DFT results

Calculations on NaPb3 in Pm-3m (r2SCAN-relaxed structure) with r2SCAN + spin-orbit coupling + Boltzmann transport with a constant mean free path (remark: not checked against measurements) yield an orbital contribution to the transverse MR ratio (3-axis avg., B·λ = 100 T·nm) of 1.8 %, an orbital contribution to the transverse MR ratio (3-axis avg., B·λ = 1000 T·nm) of 38 %, a longitudinal orbital magnetoresistance Δρ/ρ at Bℓ = 100 T nm, averaged over three axes of 0.74 % and a longitudinal orbital magnetoresistance Δρ/ρ at Bℓ = 1000 T nm, averaged over three axes of 19 %.